monoclinic Al2Cu2Se3Te (space group C2) was studied in r2SCAN, where its elastic stiffness C44 equals 40.6 GPa, its elastic stiffness C55 equals 27.0 GPa, its elastic stiffness C66 equals 40.9 GPa, its elastic stiffness C15 equals -11.2 GPa, its elastic stiffness C25 equals 1.4 GPa and its elastic stiffness C35 equals 11.3 GPa.
Within HSE06+SOC, La2PtO4 (space group Cmce) is found to have a ni(900 K) of 6.4e+15 cm⁻³.